Computed values

DFT-r2SCAN gives N_O in a-InGaZnO4 (cooling rate 270 K/ps) (at an O position whose bonds measured 1.83 and 1.99 Å to Ga and 2.21 and 2.45 Å to In before the defect was created) (remark: a learned potential made the glass; not checked against measurements, and a related check on crystals missed; a single hole may be bound too weakly; one site in one model; may include the glass's own relaxation) a donor ionization energy (+1/0) of 0.91 eV, a (0/−1) CTL below the CBM of 0.89 eV, a (+1/0) CTL above the VBM of 0.27 eV and an acceptor ionization energy (0/−1) of 0.29 eV.